Simulation summary

compound; method; remark; result
P6/mmm tantalum diboride (10-11)/R-3 zinc silicate (21-31); r2SCAN+rVV10; this method failed a lab check: work of separation; ideal work of separation 1.34 J m-2
PdSb on 6H-SiC(0001); r2SCAN with HSE06 band edges; this method failed its lab check; "electron Schottky barrier 1.37 eV; hole Schottky barrier 1.54 eV"
Fm-3m zirconium nitride (100)/Pca2_1 zirconia (100); r2SCAN+rVV10; this method failed a lab check: work of separation; ideal work of separation 2.04 J m-2
largely disordered NiTl on amorphous HfO2; r2SCAN with HSE06 band edges; "a learned potential made the glass; doubtful"; hole Schottky barrier 3.787 eV